Computed values

When Sr2B5O9(OH)·H2O (P1) is calculated with r2SCAN meta-GGA, the largest longitudinal component of the piezoelectric stress tensor in any direction is 0.48 C/m², the maximum longitudinal piezoelectric strain constant is 4.9 pC/N, the highest shear-mode piezoelectric charge coefficient is 6.8 pC/N, the magnitude of the hydrostatic piezoelectric coefficient d_h is 2.4 pC/N, the effective g_33 along the optimum direction is 70.8 mV m/N and the largest squared electromechanical coupling coefficient for thickness vibration is 2.5 %.

We ran r2SCAN meta-GGA on vaterite-type erbium orthoborate (#15) (calculated at 600 K) and found that its single-grain lattice thermal conductivity κ_l (a axis, 100 nm grain) is 2.1 W m⁻¹ K⁻¹, its grain-interior phonon thermal conductivity parallel to b at 100 nm grain size is 2.0 W m⁻¹ K⁻¹ and its c-axis lattice thermal conductivity of a single 100 nm grain is 2.7 W m⁻¹ K⁻¹.

We ran r2SCAN meta-GGA on K₃LaTe₂O₉ (#194) (remark: has imaginary modes) and found that its most negative vibrational frequency of the lattice is -35 cm^-1 and its phonon cut-off frequency ν_max is 828 cm^-1.

We ran r2SCAN+rVV10 on SeS (selenium monosulfide) (#5) and found that its percent expansion of the a axis for 1% volume expansion is 0.33, its percent change in lattice parameter b per 1% change in volume is 0.47 and its percent c-axis strain at 1% volumetric strain is 0.20.

We ran HSE06 with spin–orbit coupling on CB electrons in Ti₂Ru₃As₂ (#160) and found that its thermopower at 600 K for a doping level of 1e+18 cm⁻³ is -627 μV K⁻¹, its thermopower at 600 K for a doping level of 1e+19 cm⁻³ is -431 μV K⁻¹, its thermopower at 600 K for a doping level of 1e+20 cm⁻³ is -252 μV K⁻¹ and its thermopower at 600 K for a doping level of 1e+21 cm⁻³ is -111 μV K⁻¹.

When Ca₂RuO₄ (dicalcium ruthenate) (#61) is calculated with PBEsol+U, the electronic part of the relative permittivity (ε_el) is 6.08, the ε_ion is 8.86, the refractive index is 2.47, the birefringence δ is 0.246, the electronic zero-frequency reflectivity R(0) is 0.179 and the high-frequency polarizability α_∞ is 13.2 Å³ per formula unit.

When BaAg₂ZrS₄ (#23) is calculated with r2SCAN with spin–orbit coupling, the Seebeck coefficient at zero doping and T = 600 K is 335 μV K⁻¹ and the Seebeck coefficient at zero doping and T = 900 K is 302 μV K⁻¹.

We ran HSE06 with spin–orbit coupling on CB electrons in CaC₂ (calcium carbide) (#139) and found that its thermopower at 900 K for a doping level of 1e+18 cm⁻³ is -611 μV K⁻¹, its thermopower at 900 K for a doping level of 1e+19 cm⁻³ is -414 μV K⁻¹, its thermopower at 900 K for a doping level of 1e+20 cm⁻³ is -222 μV K⁻¹ and its thermopower at 900 K for a doping level of 1e+21 cm⁻³ is -74 μV K⁻¹.